Computed values

Calculations on Ba3Nb2S7 (space group I4/mmm) with r2SCAN+rVV10 yield a bandwidth of hyperbolic dispersion of 0.55 eV and a mean ε2 over 800–2500 nm (interband only, no Drude term) of 5.7.
Calculations on Na2BaThTe4 (space group P2/m) with r2SCAN+rVV10 yield a shortest Th–Te bond length of 3.11 Å, a shortest Na–Te bond length of 3.18 Å and a shortest Ba–Te bond length of 3.40 Å.
With r²SCAN, we obtain for SrAu2ZnGe (space group Imm2) a shortest Au–Ge bond length of 2.52 Å, a shortest Zn–Ge bond length of 2.60 Å and a shortest Sr–Au bond length of 3.35 Å.
With r²SCAN, we obtain for Ti3Ga3Al2 (space group Pmmm) a C11 of 210 GPa, a C12 of 74.4 GPa, a C13 of 78.8 GPa, a C22 of 201 GPa, a C23 of 67.5 GPa and a C33 of 213 GPa.
With r²SCAN, we obtain for Cu3Zn2 (space group R-3m) an interband contribution to ε2 at 0.5 eV of 52, an interband contribution to ε2 at 0.75 eV of 19, an interband contribution to ε2 at 1 eV of 11, an interband contribution to ε2 at 1.25 eV of 11, an interband contribution to ε2 at 1.5 eV of 8.3 and an interband contribution to ε2 at 2 eV of 5.8.
With r²SCAN, we obtain for Ca2Rh5ZnSi2 (space group P4/mbm) a wavelength at the reflectance minimum of 730 nm and a reflectance at the dip minimum of 50 %.
With r2SCAN+rVV10, we obtain for BaBi2O4 (space group R-3m) an E_above_hull of 96 meV per atom, an atomisation energy per atom of 4.46 eV per atom, a ρ_calc of 7.26 g/cc and a formation energy with SOC of -1.677 eV per atom.
With r²SCAN, we obtain for KTlSeO4 (space group Cmcm) a mh* (∥ c) of 0.52 m_0, an effective mass of holes in the b direction of 1.0 m_0 and an effective hole mass parallel to a of 6.6 m_0.
With r²SCAN, we obtain for Sc4FeZn (space group C2/c) a mean atomic volume of 20.6 Å³/atom.
With r²SCAN, we obtain for Pd5Cu2Ga (space group Pbam) an interband contribution to ε2 at 3 eV of 11 and an interband contribution to ε2 at 5 eV of 5.5.
Calculations on V3FeRu2 (space group P4/mmm) with r2SCAN with spin–orbit coupling yield a MAE/V of -0.19 MJ/m³, a magnetocrystalline anisotropy (MCA) of -0.046 meV per magnetic atom and a net spin magnetization of 0.10 T.
Calculations on Ag2MnSiS4 (space group I-42m) with r²SCAN yield a modulus of rigidity of 17.2 GPa, an elastic modulus of 47.4 GPa, a Poisson's ratio σ of 0.38, a ρ_calc of 4.14 g/cc, a bulk modulus B of 64.5 GPa and a universal anisotropy factor AU of 0.45.
Calculations on RbLiPbCl6 (space group P312) with r2SCAN+rVV10 yield an average Bader charge of Rb of 0.89 e, an average Bader charge of Li of 0.91 e, an average Bader charge of Pb of 1.78 e and an average Bader charge of Cl of -0.60 e.
With r²SCAN, we obtain for ScGeTaO6 (space group P4_2nm) a bulk modulus K of 225 GPa.
Calculations on C27H34N6RuSi3 (space group R3) with r2SCAN+rVV10 yield a C15 of 0.2 GPa.
Calculations on ordered ScPd2Ge0.5Si0.5 (space group Amm2) with r²SCAN yield a bulk modulus K of 147 GPa.
With r²SCAN, we obtain for YbNiIn4 (space group Cmcm) an interband contribution to ε2 at 3 eV of 14 and an interband contribution to ε2 at 5 eV of 5.5.
Calculations on ScO (space group P6_3/m) with r²SCAN yield a shortest Sc–O bond length of 2.06 Å.
Calculations on DyCo4B4 (space group P42/nmc) with r²SCAN yield a C11 of 429 GPa, a C12 of 161 GPa, a C13 of 117 GPa, a C33 of 486 GPa, a C44 of 78.5 GPa and a C66 of 152 GPa.
With r²SCAN, we obtain for Cs2CrH5 (space group P4/mmm) an E_above_hull of 10 meV per atom, an atomisation energy per atom of 2.29 eV per atom and a ρ_calc of 3.21 g/cc.
With r2SCAN shifted to the HSE06 gap, we obtain for AgGa5S8 (space group P-42m) a n(0) of 2.36, a high-frequency dielectric constant of 5.56, a 589 nm refractive index of 2.48, a Δn(λ → ∞) of 0.048, an optical anisotropy Δn (589 nm) of 0.056 and a photon energy at which the direct absorption coefficient reaches 1 μm⁻¹ of 2.67 eV.
Calculations on PaO2I (space group Cmcm) with r2SCAN+rVV10 shifted to the HSE06 gap yield a refractive index na at 589 nm of 2.15, a b-axis refractive index at 589 nm of 2.44 and a refractive index along the c axis at 589 nm of 2.48.
With r2SCAN+U, we obtain for Eu3FeO6 (space group Cmc2_1) an electric field gradient Vzz at Fe of -5.32 ×10²¹ V/m² and an EFG asymmetry (Fe) of 0.54.
Calculations on MgSc4S5 (space group I4/m) with r²SCAN yield an avg. Bader vol. (Mg) of 5.4 Å³, an avg. Bader vol. (Sc) of 10.8 Å³ and an avg. Bader vol. (S) of 25.6 Å³.
With r2SCAN+rVV10, we obtain for PaHBr2 (space group P6_3/mmc) an electric field gradient Vzz at H of -0.47 ×10²¹ V/m², an EFG asymmetry (H) of 0.00, a H quadrupolar coupling constant CQ (absolute value) of 0.033 MHz, a highest H NQR frequency of 0.025 MHz, an electric field gradient Vzz at Br of 1.61 ×10²¹ V/m² and an EFG asymmetry (Br) of 0.00.
Calculations on Tl2SbCl3F2 (space group P-1) with r2SCAN+rVV10 yield a ΔEf of -1.63 eV per atom.
Calculations on Sr2RhPd3Ga4 (space group P-4m2) with r²SCAN yield a strontium 4d density of states at the Fermi energy per eV per strontium atom of 0.38, a rhodium 4d density of states at the Fermi energy per eV per rhodium atom of 0.29, a palladium 4d density of states at the Fermi energy per eV per palladium atom of 0.18, a gallium 4s density of states at the Fermi energy per eV per gallium atom of 0.057 and a gallium 4p density of states at the Fermi energy per eV per gallium atom of 0.48.
With r²SCAN, we obtain for Ba2CdIrO6 (space group Fm-3m) a mean atomic volume of 14.5 Å³/atom.
With r²SCAN, we obtain for TiNb6Mo (space group Cmmm) an avg. Bader vol. (Ti) of 11.8 Å³, an avg. Bader vol. (Nb) of 18.1 Å³ and an avg. Bader vol. (Mo) of 20.3 Å³.
Calculations on LaTc3O12 (space group R3c) with HSE yield a calculated minimum vertical gap between the valence and conduction bands of 4.89 eV and a calculated electronic band gap Eg with SOC included of 4.88 eV.
With r²SCAN, we obtain for GaMo4Se4S4 (space group F-43m) an average Bader charge of Ga of 1.07 e, an average Bader charge of Mo of 1.20 e, an average Bader charge of Se of -0.75 e and an average Bader charge of S of -0.72 e.
Calculations on NbRuPd2 (space group P4/mmm) with r²SCAN yield a real part of the relative permittivity at 633 nm of -3.5 and an Im(ε) at 633 nm of 44.